Task: estimate the r2SCAN+rVV10 result for amorphous 82TiO2–18BaO (mol%) (remark: a learned potential made the glass; this method failed its lab check; its conductivities tend to be low).
Answer: Allen-Feldman thermal conductivity at 300 K 0.922 W/(m K) and thermal diffusivity at 300 K 0.385 mm²/s

Q: What does r2SCAN+rVV10 give for amorphous 68.2SiO2–17.6La2O3–14.1CaO (mol%) (remark: a learned potential made the glass; this method failed its lab check; its conductivities tend to be low)?
A: The Allen-Feldman thermal conductivity at 300 K is 0.648 W/(m K) and the thermal diffusivity at 300 K is 0.324 mm²/s.

Q: What does r2SCAN+rVV10 give for amorphous Sb29Se71 (remark: a learned potential made the glass; this method failed its lab check; its conductivities tend to be low)?
A: The Allen-Feldman thermal conductivity at 300 K is 0.151 W/(m K) and the thermal diffusivity at 300 K is 0.114 mm²/s.

Q: What does r2SCAN+rVV10 give for amorphous 27.4Ta2O5–48.4ZrO2–24.2TiO2 (mol%) (remark: a learned potential made the glass; this method failed its lab check; its conductivities tend to be low)?
A: The Allen-Feldman thermal conductivity at 300 K is 0.866 W/(m K) and the thermal diffusivity at 300 K is 0.353 mm²/s.

Task: estimate the r2SCAN+rVV10 result for amorphous Si25Se75 (remark: a learned potential made the glass; this method failed its lab check; its conductivities tend to be low).
Answer: Allen-Feldman thermal conductivity at 300 K 0.140 W/(m K) and thermal diffusivity at 300 K 0.117 mm²/s

Task: estimate the r2SCAN+rVV10 result for amorphous As34Ga24Se42 (remark: a learned potential made the glass; this method failed its lab check; its conductivities tend to be low).
Answer: Allen-Feldman thermal conductivity at 300 K 0.196 W/(m K) and thermal diffusivity at 300 K 0.132 mm²/s

Task: estimate the r2SCAN+rVV10 result for amorphous Ge25S67Se8 (remark: a learned potential made the glass; this method failed its lab check; its conductivities tend to be low).
Answer: Allen-Feldman thermal conductivity at 300 K 0.166 W/(m K) and thermal diffusivity at 300 K 0.130 mm²/s

Q: What does r2SCAN+rVV10 give for amorphous 45.5HfO2–19.8La2O3–34.7SiO2 (mol%) (remark: a learned potential made the glass; this method failed its lab check; its conductivities tend to be low)?
A: The Allen-Feldman thermal conductivity at 300 K is 0.641 W/(m K) and the thermal diffusivity at 300 K is 0.297 mm²/s.

Task: estimate the r2SCAN+rVV10 result for amorphous Si6Se94 (remark: a learned potential made the glass; this method failed its lab check; its conductivities tend to be low).
Answer: Allen-Feldman thermal conductivity at 300 K 0.134 W/(m K) and thermal diffusivity at 300 K 0.106 mm²/s

Q: What does r2SCAN+rVV10 give for amorphous As28Ge23Se32S17 (remark: a learned potential made the glass; this method failed its lab check; its conductivities tend to be low)?
A: The Allen-Feldman thermal conductivity at 300 K is 0.157 W/(m K) and the thermal diffusivity at 300 K is 0.115 mm²/s.

Q: What does r2SCAN+rVV10 give for amorphous 70.1SiO2–20.1B2O3–9.7P2O5 (mol%) (remark: a learned potential made the glass; this method failed its lab check; its conductivities tend to be low)?
A: The Allen-Feldman thermal conductivity at 300 K is 0.750 W/(m K) and the thermal diffusivity at 300 K is 0.443 mm²/s.

Task: estimate the r2SCAN+rVV10 result for amorphous Sb46Ge13Se41 (remark: a learned potential made the glass; this method failed its lab check; its conductivities tend to be low).
Answer: Allen-Feldman thermal conductivity at 300 K 0.152 W/(m K) and thermal diffusivity at 300 K 0.115 mm²/s